formula	case	theory	remark	result
gaseous Mo(O2CH)	name: (formato)molybdenum	binary-encounter-Bethe (BEB) theory on G0W0 levels//ωB97X-D3(BJ)	not checked against measurements	peak total electron-impact ionization cross section 11.8 Å²; electron energy at the peak of the ionization cross section 78 eV
gaseous InMe(OMe)	name: methoxo(methyl)indium	binary-encounter-Bethe (BEB) theory on G0W0 levels//ωB97X-D3(BJ)	this method missed its lab check	peak total electron-impact ionization cross section 13.1 Å²
gaseous TeI2	name: tellurium diiodide	binary-encounter-Bethe (BEB) theory on Hartree-Fock orbitals with an ωB97M-V threshold	this method missed its lab check	peak total electron-impact ionization cross section 15.6 Å²
gaseous GeF2I2	name: difluorodiiodogermane	binary-encounter-Bethe (BEB) theory on G0W0 levels//ωB97X-D3(BJ)	this method missed its lab check	peak total electron-impact ionization cross section 14.6 Å²